DFT results

KNaAlGaTe4 in I222 by r2SCAN meta-GGA -> harmonic average of the effective mass of holes over crystal directions 0.563 mₑ
BiSbTe3 in No. 10, 2D slab, 2L by PBE+D3 -> harmonic average of the effective mass of holes over crystal directions 0.257 mₑ
InAlO3 in No. 155 by DFT (PBEsol) (remark: doubtful) -> harmonic average of the effective mass of holes over crystal directions 1.701 mₑ
Ga5P4As in No. 8 by PBE+D3 -> harmonic average of the effective mass of holes over crystal directions 0.195 mₑ
MoSSe, sheet by GLLB-SC -> harmonic average of the effective mass of holes over crystal directions 0.565 mₑ
Mg2ZrO4 in I-42d by DFT (PBEsol) -> harmonic average of the effective mass of holes over crystal directions 1.631 mₑ, Voigt–Reuss–Hill shear modulus 27.28 GPa, polycrystalline Young's modulus (Hill) 72.74 GPa, stiffness matrix element C11 88.69 GPa, stiffness matrix element C12 55.79 GPa, stiffness matrix element C13 68.72 GPa
In4AlGa3O12 in No. 146 by DFT (PBE) -> harmonic average of the effective mass of holes over crystal directions 3.033 mₑ, Voigt–Reuss–Hill shear modulus 72.78 GPa, polycrystalline Young's modulus (Hill) 189.6 GPa, ω_max(Γ) of the simulation cell 624.9 cm^-1, Poisson's ratio (Hill) 0.303, longitudinal sound velocity vl (polycrystalline) 6.264 km/s
Pb3ZrSn2O9 in No. 38 by r2SCAN meta-GGA -> harmonic average of the effective mass of holes over crystal directions 0.985 mₑ
Sn2GeS2Se4 in Cm, sheet, 2 layers by DFT-LDA (remark: doubtful: the gap is so narrow that the bands may be inverted) -> harmonic average of the effective mass of holes over crystal directions 0.341 mₑ
NaLiTaNbO6 in No. 146 by r2SCAN meta-GGA (remark: doubtful) -> harmonic average of the effective mass of holes over crystal directions 2.435 mₑ
ZnHfO3 in No. 161 by DFT (PBEsol) -> harmonic average of the effective mass of holes over crystal directions 2.685 mₑ, Voigt–Reuss–Hill shear modulus 79.30 GPa, polycrystalline Young's modulus (Hill) 208.7 GPa, stiffness matrix element C11 314.9 GPa, stiffness matrix element C12 154.6 GPa, stiffness matrix element C13 129.3 GPa
antimony(III) telluride in No. 62 by PBE+D3(BJ) -> harmonic average of the effective mass of holes over crystal directions 1.187 mₑ; vs measured: Sb2Te3 (R-3m): hole mass = 0.34 m_e (300 K)
boron trioxide in No. 167, 2D slab, 4L by r2SCAN+rVV10 -> harmonic average of the effective mass of holes over crystal directions 1.230 mₑ
In3AlGaN5 in No. 8 by DFT (PBEsol) -> harmonic average of the effective mass of holes over crystal directions 0.170 mₑ, enthalpy of mixing ΔH_mix from the Cm end members In3Ga2N5 and In3Al2N5 0.691 meV/atom
Hg2Mg5ZnS4Te4 in No. 1 by DFT (PBEsol) -> harmonic average of the effective mass of holes over crystal directions 0.273 mₑ, enthalpy of mixing ΔH_mix from the Cm end members HgZn3S2Te2 and HgMg3S2Te2 15.50 meV/atom
In3Ga2P5 in No. 119 by DFT-LDA -> harmonic average of the effective mass of holes over crystal directions 0.139 mₑ
InGaS2 in No. 160, 2D slab, 2L by vdW-DF -> harmonic average of the effective mass of holes over crystal directions 3.506 mₑ
ScAl3O6 in No. 146 by DFT (PBEsol) (remark: doubtful) -> harmonic average of the effective mass of holes over crystal directions 1.055 mₑ
InGaScAlO6 in Cm by DFT-LDA -> harmonic average of the effective mass of holes over crystal directions 4.324 mₑ
Ga2Al3PAs4 in I-4m2 by DFT (PBE) -> harmonic average of the effective mass of holes over crystal directions 0.207 mₑ
Janus SnSSe in No. 156 by revTPSS -> harmonic average of the effective mass of holes over crystal directions 0.699 mₑ
Sc2Al2SiO8 in No. 8 by DFT (PBE) -> harmonic average of the effective mass of holes over crystal directions 3.905 mₑ
Cs2TeSe2 in No. 36 by revPBE -> harmonic average of the effective mass of holes over crystal directions 1.742 mₑ
arsenic selenide in No. 12, 2D slab, 1 layer thick by PBE+D3(BJ) -> harmonic average of the effective mass of holes over crystal directions 0.421 mₑ